crystal; symmetry; case; theory; BSE refractive index at 589 nm
LaYO3; Imma; -; HSE06+BSE; 2.132
LuScCu2O2Se2; P4mm; pressure: 10 GPa; HSE06+BSE; 3.019
MgZnS2; Pmc21; -3.6% uniaxial strain along [010]; HSE06+BSE; 2.403
GdLaO3; P63/mmc; -; HSE06+BSE; 2.018